Simulation summary

| formula | system | functional | remark | result |
|---|---|---|---|---|
| 5-layer MoSe2 with AbA BcB AbA BcB CaC stacking | stacking written from the bottom layer up, anion sites capitalized | r2SCAN+rVV10 | not checked against measurements | V_2 − V_1 (mean electrostatic potential at each layer's atoms, layers numbered from the bottom) -38.4 mV; sheet density of electrons donated by layer 1 to layer 2 above 1.42 ×10¹² cm⁻²; V_3 − V_2 (mean electrostatic potential at each layer's atoms, layers numbered from the bottom) 46.3 mV; sheet density of electrons donated by layer 2 to layer 3 above -1.54 ×10¹² cm⁻²; V_4 − V_3 (mean electrostatic potential at each layer's atoms, layers numbered from the bottom) -48.3 mV; sheet density of electrons donated by layer 3 to layer 4 above 1.54 ×10¹² cm⁻² |
| 6-layer WS2 with the layer registry AbA/BcB/AbA/CaC/BcB/CaC | stacking written from the bottom layer up, anion sites capitalized | rev-vdW-DF2 | not checked against measurements | V_2 − V_1 (mean electrostatic potential at each layer's atoms, layers numbered from the bottom) -51.4 mV; V_3 − V_2 (mean electrostatic potential at each layer's atoms, layers numbered from the bottom) 60.3 mV; V_4 − V_3 (mean electrostatic potential at each layer's atoms, layers numbered from the bottom) 61.1 mV; V_5 − V_4 (mean electrostatic potential at each layer's atoms, layers numbered from the bottom) 60.6 mV; V_6 − V_5 (mean electrostatic potential at each layer's atoms, layers numbered from the bottom) -68.4 mV |
| 5-layer stack of InSe in AbbA BccB CaaC BccB CaaC stacking | stacking written from the bottom layer up, anion sites capitalized | rev-vdW-DF2 | not checked against measurements | V_2 − V_1 (mean electrostatic potential at each layer's atoms, layers numbered from the bottom) 13.0 mV; V_3 − V_2 (mean electrostatic potential at each layer's atoms, layers numbered from the bottom) -5.6 mV; V_4 − V_3 (mean electrostatic potential at each layer's atoms, layers numbered from the bottom) 10.9 mV; V_5 − V_4 (mean electrostatic potential at each layer's atoms, layers numbered from the bottom) -31.5 mV |
| 3-layer stack of α-In2Se3 (fourfold side down) in AbBcA CaAbC BcCaB stacking | stacking written from the bottom layer up, anion sites capitalized | rev-vdW-DF2 | not checked against measurements; rough, as the gap is nearly or fully closed | V_2 − V_1 (mean electrostatic potential at each layer's atoms, layers numbered from the bottom) -643.1 mV; V_3 − V_2 (mean electrostatic potential at each layer's atoms, layers numbered from the bottom) -595.0 mV |
| 6-layer stack of MoS2 in AbA BcB AbA BcB CaC BcB stacking | stacking written from the bottom layer up, anion sites capitalized | r2SCAN+rVV10 | not checked against measurements | V_2 − V_1 (mean electrostatic potential at each layer's atoms, layers numbered from the bottom) -45.5 mV; sheet density of electrons donated by layer 1 to layer 2 above 1.69 ×10¹² cm⁻²; V_3 − V_2 (mean electrostatic potential at each layer's atoms, layers numbered from the bottom) 54.4 mV; sheet density of electrons donated by layer 2 to layer 3 above -1.80 ×10¹² cm⁻²; V_4 − V_3 (mean electrostatic potential at each layer's atoms, layers numbered from the bottom) -55.6 mV; sheet density of electrons donated by layer 3 to layer 4 above 1.79 ×10¹² cm⁻² |
| 4-layer GaSe with AbbA CaaC AccA CaaC stacking | stacking written from the bottom layer up, anion sites capitalized | HSE06 on r2SCAN+rVV10 geometries | not checked against measurements | V_2 − V_1 (mean electrostatic potential at each layer's atoms, layers numbered from the bottom) 24.1 mV; V_3 − V_2 (mean electrostatic potential at each layer's atoms, layers numbered from the bottom) 0.2 mV; V_4 − V_3 (mean electrostatic potential at each layer's atoms, layers numbered from the bottom) -8.8 mV |
| 6-layer WSe2 in the AbA/BcB/AbA/BcB/CaC/AbA stacking order | stacking written from the bottom layer up, anion sites capitalized | HSE06 on r2SCAN+rVV10 geometries | not checked against measurements | V_2 − V_1 (mean electrostatic potential at each layer's atoms, layers numbered from the bottom) -36.0 mV; V_3 − V_2 (mean electrostatic potential at each layer's atoms, layers numbered from the bottom) 44.4 mV; V_4 − V_3 (mean electrostatic potential at each layer's atoms, layers numbered from the bottom) -45.4 mV; V_5 − V_4 (mean electrostatic potential at each layer's atoms, layers numbered from the bottom) -46.3 mV; V_6 − V_5 (mean electrostatic potential at each layer's atoms, layers numbered from the bottom) -52.2 mV |